Simulation summary

r2SCAN+rVV10 gives the reaction F(g) → F(surface) on initially clean Ru(0001) after adsorption of 11.9 F atoms per nm² (0.76 nm^2 surface supercell) (remark: this method missed its lab check) a mean reaction energy (from zero up to this coverage) of -4.03 eV.
r2SCAN ΔSCF predicts that Nb on Sn's site next to a vacancy of Sn in rutile SnO2 [P42/mnm] (charge -3, atom: Nb with 6 O at 1.82 to 2.17 Å, part of the defect) (remark: such values missed their lab check, which had only other elements) has a core-level Nb 3d binding-energy shift (relative to Nb on Sn's site at charge +1) of -2.18 eV, an initial-state part of the Nb 3d shift (relative to Nb on Sn's site at charge +1) of -2.44 eV and a final-state (screening) part of the Nb 3d shift (relative to Nb on Sn's site at charge +1) of 0.26 eV.
binary-encounter-Bethe (BEB) theory on Hartree-Fock orbitals with an ωB97M-V threshold gives gaseous [MgBr2]2 (name: magnesium dibromide dimer) (remark: not checked against measurements) a total electron-impact ionization cross section at 12 eV of 1.09 Å², a total electron-impact ionization cross section at 15 eV of 4.47 Å², a total electron-impact ionization cross section at 20 eV of 10.1 Å², a total electron-impact ionization cross section at 30 eV of 16.1 Å², a total electron-impact ionization cross section at 50 eV of 20.0 Å² and a total electron-impact ionization cross section at 70 eV of 20.0 Å².
ωB97M-V/SMD//B3LYP-D4 predicts that the third intermediate in the aqueous cleavage of the Si-O bond of Si(OH)F2-OSiH3 (a cluster model of SiO2) by F⁻ (3 further explicit waters, etchant at 1 mol/L, associative path; at this point: adduct) has a Si-O Wiberg bond order (bond to the leaving group) of 0.30, an intrinsic atomic orbital charge on the central Si of 1.94 e and an intrinsic atomic orbital charge on the leaving O of -0.84 e.
rev-vdW-DF2 gives solid In(iPr-guan)3 (molecular solid, P-1, 2 f.u. per primitive cell) a density of 1.251 g/cm³ and a lowest optical phonon wavenumber at Γ of 27 cm-1.
PBE0-D3(BJ) on r2SCAN+rVV10 geometries gives the reaction Hf-O + HF → Hf-F + H-O of one molecule with one Hf-O bond in amorphous phase of HfAl2O5 (single typical site: bond length 2.12 Å, Hf under attack with 8 O neighbors, departing O with 3 Hf neighbors and angles to the bond of 90° and 95°) (remark: a learned potential made the glass) a theoretical gap of the cell at Γ (before the molecule comes) of 6.43 eV.
HSE06 on r2SCAN geometries gives a Ga atom (neighbours O at 1.81, 1.88, 1.93 and 1.95 Å; H at 2.13 Å; nearest metal Ga at 2.86 Å; 2.13 Å from the defect) at interstitial H (charge 0; as H on metal; nearest metals Zn at 1.7 Å, Ga at 2.1 Å, Ga at 2.6 Å, Ga at 2.7 Å and Ga at 3.1 Å) in amorphous InGaZnO_x (In/Ga/Zn molar ratio 1/4/1) (remark: a learned potential made the glass; this method's Ga and In couplings were 30 to 70% too small in two measured radicals; the isotropic part lacks core polarization; this form is never the stable one in HSE06) an isotropic ⁶⁹Ga hyperfine coupling of -99.0 MHz, a principal ⁶⁹Ga hyperfine value (smallest in size) of -93.0 MHz, a principal ⁶⁹Ga hyperfine value (middle in size) of -101 MHz and a principal ⁶⁹Ga hyperfine value (largest in size) of -102 MHz.
optB88-vdW//rev-vdW-DF2 predicts that the reaction CH3C(CH2)NH2* → CH3C(CH2)NH* + H* on Si-terminated NiSi2(111) (remark: not checked against measurements) has a reaction energy (each species adsorbed separately) of -0.38 eV.
optB88-vdW//r2SCAN+rVV10 gives the reaction O-[C6H11]* + MoCl5 → O-MoCl4* + [C6H11]Cl at a full inhibitor layer of 3-hexyne (bound by hexyne + H* → C6H11*; 2.7 per nm²), less one molecule per cell, on amorphous TiO2 with 4.1 OH/nm² (simulation cell cross-section 1.46 nm²) (remark: not checked against measurements; one patch of a glass that a learned potential made; the separated products may be too high) a reaction energy (from the separated reactants to the separated products) of -0.39 eV.
PBEsol ΔSCF on HSE06 geometries predicts that a Si atom (bonded to 4 O at 1.59 to 1.83 Å; 3.2 Å from the defect's centre; 3.9 Å into the amorphous SiO2 from the interface at the Ga face (0001) of GaN) at an O vacancy (charge +2; 3.6 Å into the amorphous SiO2 from the interface at the Ga face (0001) of GaN) in a stack of SiO2 on the polar planes of GaN (remark: atoms' shifts narrowly missed their lab check; one small model of the interface; atoms move off their sites; the frozen core made Si's shifts 12% too large in test molecules) has a core-level Si 2p binding-energy shift (relative to the same atom without the defect) of 1.94 eV, an initial-state part of the Si 2p shift (relative to the same atom without the defect) of 2.04 eV and a final-state (screening) part of the Si 2p shift (relative to the same atom without the defect) of -0.10 eV.
RPBE//rev-vdW-DF2 predicts that the reaction Rh(acac)(CO)2* → Rh(CH3C(O)CHC(CH2)O)(CO)2* + H* on Rh(111) precovered with 23.5 B per nm² (1.57 nm² cell, acac: acetylacetonate) (remark: the surface itself rearranges; the layer has a lower arrangement that the search missed; the barrier may be too high, as the path starts above the reactants' lowest state; the search may have missed a lower arrangement of the layer) has an activation barrier from the adsorbed reactant of 2.31 eV.
r²SCAN gives Ge dangling-bond defect of the Ge_2O≡Ge type near the interface of Al2O3 on Ge(001) (0.3 Å into the Ge from interface 2, the lower (001) face of Ge against Al2O3, total charge 0, reaction: Ge-H → bare Ge + H in a nearby bond) (remark: one path at one site in one model; not checked against measurements) a forward barrier of 1.81 eV, a reverse barrier of 0.40 eV and a reaction energy (final less initial state) of 1.42 eV.